{"formula": "BCa3N3", "sg": "P4/mmm, tetragonal", "case": "neutral N vacancy (5-fold site), calculated in a cell of 28 atoms", "xc": "PBE", "calculated ε(lowest unoccupied) − ε(highest occupied) [eV]": 0.000}
{"formula": "ScAlN2", "sg": "C2/m", "case": "neutral N vacancy (next to 4 Al and 2 Sc), 32-atom cell", "xc": "PBEsol", "calculated ε(lowest unoccupied) − ε(highest occupied) [eV]": 0.000}